When K₃SrNi₂F₉ (#164) is calculated with r2SCAN+U, the Ni quadrupolar coupling magnitude is 0.428 MHz and the frequency of the uppermost Ni NQR line is 0.214 MHz.
We ran r2SCAN+rVV10 on C₁₂H₁₀BrNO (#2) and found that its N quadrupolar coupling magnitude is 3.79 MHz, its frequency of the uppermost N NQR line is 3.00 MHz, its main component Vzz of the EFG tensor at Br is 74.1 ×10²¹ V/m², its EFG asymmetry (Br) is 0.05, its Br quadrupolar coupling magnitude is 553 MHz and its frequency of the uppermost Br NQR line is 277 MHz.
When CuMn₂CrO₆ (#1) is calculated with r2SCAN+U, the Cr quadrupolar coupling magnitude is 3.65 MHz and the frequency of the uppermost Cr NQR line is 2.08 MHz.
We ran r2SCAN on NbRuRhSn (I-4m2) and found that its Ru quadrupolar coupling magnitude is 33.3 MHz, its frequency of the uppermost Ru NQR line is 9.98 MHz, its main component Vzz of the EFG tensor at Rh is -2.86 ×10²¹ V/m², its EFG asymmetry (Rh) is 0.00, its main component Vzz of the EFG tensor at Sn is 5.06 ×10²¹ V/m² and its EFG asymmetry (Sn) is 0.00.
When ScCrRh4Ga2 (P4/mmm) is calculated with r2SCAN, the Cr quadrupolar coupling magnitude is 3.78 MHz, the frequency of the uppermost Cr NQR line is 1.93 MHz, the main component Vzz of the EFG tensor at Rh is -0.61 ×10²¹ V/m² and the EFG asymmetry (Rh) is 0.59.
We ran r2SCAN+U on Ca₂MgCr₂O₈·2H₂O (#2) and found that its Mg quadrupolar coupling magnitude is 5.08 MHz, its frequency of the uppermost Mg NQR line is 1.48 MHz, its main component Vzz of the EFG tensor at Cr is 7.85 ×10²¹ V/m², its EFG asymmetry (Cr) is 0.53, its Cr quadrupolar coupling magnitude is 28.5 MHz and its frequency of the uppermost Cr NQR line is 14.9 MHz.
We ran r2SCAN+rVV10 on C₁₀H₆Br₄Cl₂HgN₂ (#117) and found that its Br quadrupolar coupling magnitude is 584 MHz, its frequency of the uppermost Br NQR line is 292 MHz, its main component Vzz of the EFG tensor at Cl is -8.36 ×10²¹ V/m², its EFG asymmetry (Cl) is 0.35, its Cl quadrupolar coupling magnitude is 16.5 MHz and its frequency of the uppermost Cl NQR line is 8.43 MHz.
We ran r2SCAN+rVV10 on CsKMg2P2 (P4mm) and found that its K quadrupolar coupling magnitude is 2.57 MHz, its frequency of the uppermost K NQR line is 1.28 MHz, its main component Vzz of the EFG tensor at Mg is 0.76 ×10²¹ V/m², its EFG asymmetry (Mg) is 0.43, its Mg quadrupolar coupling magnitude is 3.64 MHz and its frequency of the uppermost Mg NQR line is 1.06 MHz.
When BaNi₆Al₁₂ (#166) is calculated with r2SCAN, the Ni quadrupolar coupling magnitude is 3.12 MHz and the frequency of the uppermost Ni NQR line is 1.66 MHz.
We ran r2SCAN on BaIn₂Sn₃ (#191) and found that its In quadrupolar coupling magnitude is 28.7 MHz, its frequency of the uppermost In NQR line is 4.78 MHz, its main component Vzz of the EFG tensor at Sn is 5.91 ×10²¹ V/m² and its EFG asymmetry (Sn) is 0.93.
We ran r2SCAN+rVV10 on Cs₂Mn₃S₄ (#72) and found that its S quadrupolar coupling magnitude is 4.28 MHz and its frequency of the uppermost S NQR line is 2.21 MHz.
We ran r2SCAN+rVV10 on C₁₃H₁₂Cl₂N₄OS (#2) and found that its S quadrupolar coupling magnitude is 42.0 MHz and its frequency of the uppermost S NQR line is 22.5 MHz.